{"formula": "triclinic CdIn6As4Sb3", "sg": "P1, triclinic", "case": "near configuration", "xc": "PBEsol", "remark": "doubtful: it includes the strain energy of another functional's geometry", "pair interaction energy E_int (negative values indicate attraction) [eV]": 0.102}